{"compound": "Ga3Al2As5", "space_group": "R3m", "method": "DFT-PBE", "remark": "without LO-TO splitting", "top optical phonon [cm-1]": 366}
{"compound": "GaAlO3", "space_group": "R-3, rhombohedral", "method": "DFT-PBEsol", "energy of formation [eV/atom]": -2.54}